With r²SCAN+rVV10, we obtain for O3 on clean Ir(111) (molecularly adsorbed at 0.98 per nm²) (remark: at best metastable, as a reacted form is lower in r2SCAN+rVV10) a shortest adsorbate–surface O–Ir distance of 1.98 Å and a largest change in oxygen-oxygen bond length on adsorption of 0.194 Å.